Formula, Space group, Method, Remark, ΔH_f [eV/atom]
Zn2SnGeAsSb3, P1, PBEsol, -, -0.02
SnZn2MgSe4, "I-42m, No. 121", PBEsol, -, -0.60
CuRuMo2, "P4mm, No. 99", optB88-vdW, doubtful: it includes the strain energy of another functional's geometry, 0.21
ordered Pd3Te0.5Se3.5, "Cm, No. 8", PET-MAD-S 1.6 (machine-learned potential), doubtful: it includes the strain energy of another functional's geometry, -0.26
In5NiRh4, "P4/mmm, No. 123", r2SCAN, -, -0.43
1T'-TaTe2, C2/m, BEEF-vdW, -, -0.32
GaAl4Zn2Ba, "Immm, No. 71", PET-MAD-S 1.6 (machine-learned potential), -, -0.19
YLaSi2O7, "C2, No. 5", r2SCAN, -, -3.52